an N dangling bond (backed by two Si and one Ga) with added H near the interface of Si3N4 on the polar faces of GaN, 1.4 Å into the amorphous Si3N4 from interface 1, the Ga face, (0001), of GaN against Si3N4 | DFT-HSE06 (remark: one site in one model; a lower structure may be missing; not checked against measurements) | binding energy (positive if bound) relative to interstitial H 1.8 Å into the amorphous Si3N4 (Fermi level at the VBM of GaN): -0.77 eV | binding energy (positive if bound) relative to interstitial H 1.8 Å into the amorphous Si3N4 (Fermi level at mid-gap of GaN): -0.17 eV | binding energy (positive if bound) relative to interstitial H 1.8 Å into the amorphous Si3N4 (Fermi level at the CBM of GaN): -0.17 eV